DFT results

formula  space group  system  theory  remark  formation energy from the elements [eV/atom]
monoclinic ordered Ta2.5Nb2.5Ru  P2/m, #10  1/1 SL  SCAN+rVV10  doubtful: it includes the strain energy of another functional's geometry  -0.22
cubic Mo3Rh  Pm-3n, #223  -  DFT (r2SCAN)  -  0.01
monoclinic HfMoO8Ta2  P2/m, #10  1/1 SL  r²SCAN+D3(BJ)  -  -2.72
HfTiCr4  F-43m  1 + 1 superlattice  PET-OMat-S (machine-learned potential)  -  -0.10
TaW2  Fd-3m  -  MACE-MPA-0 (machine-learned potential)  -  0.02
hexagonal InKO2  P63/mmc, #194  -  hybrid DFT (HSE06)  -  -1.63
KNaIn2As2  P21/m  2 + 2 superlattice  MS0  doubtful: it includes the strain energy of another functional's geometry  -0.43
orthorhombic MnNb5  Cmmm, #65  -  MS2  doubtful: it includes the strain energy of another functional's geometry  0.00
rhombohedral Co3IrNbTa  R3m, #160  -  r²SCAN+rVV10  doubtful: it includes the strain energy of another functional's geometry  -0.24
monoclinic Ag2HfHgLi2  Cm, #8  -  DFT-PBEsol  -  -0.06
β′-NbRu  -  -  DFT (LDA)  doubtful: it includes the strain energy of another functional's geometry  -0.16
trigonal AsBiRb2Sn2  P3m1, #156  -  LAK  -  -0.36
orthorhombic B8CrW  Pmn21, #31  2/2 SL  DFT-PBEsol  -  -0.23
monoclinic Cl2Cu2IRb  P21/m, #11  -  DFT (LDA)  doubtful: it includes the strain energy of another functional's geometry  -1.03
CaCoSi  P4/nmm  -  DFT (LDA)  doubtful: it includes the strain energy of another functional's geometry  -0.62
rhombohedral Cd3MgS2Se2  R3m, #160  4/4 SL  DFT (r2SCAN)  -  -0.96